First-principles data

r²SCAN gives N_2O≡Si dangling bond near the Si(001)/Si2N2O interface (3.4 Å into the amorphous Si2N2O from interface 2, total charge 0, reaction: Si• + HF → Si-F + H) (remark: one path at one site in one model; the released atom ends up bonded, not free; an end point may not be fully relaxed; the reactants have a lower arrangement; not checked against measurements) an initial-state energy relative to the isolated neutral dangling bond and gas-phase HF of 0.14 eV.
binary-encounter-Bethe (BEB) theory on Hartree-Fock orbitals with an ωB97M-V threshold predicts that gaseous Sb(SiMe3)Cl2 (name: dichloro(trimethylsilyl)antimony) (remark: this method missed its lab check) has a maximum total electron-impact ionization cross section of 22.2 Å².